Within LAK on r2SCAN geometries, an O atom (bonded to 2 In and 2 Ga; 3.37 Å from the defect) at an O vacancy (charge +2; the missing O was bonded to 2 In and 1 Ga; nearest metals In at 2.4 Å, In at 2.5 Å, Ga at 2.9 Å, Ga at 3.0 Å and Zn at 3.1 Å) in amorphous InGaZnO4 of low density (5.53 g/cm³) (remark: such values missed their lab check; a learned potential made the glass) is found to have a ¹⁷O quadrupole coupling C_Q (eQV_zz/h) of 3.05 MHz.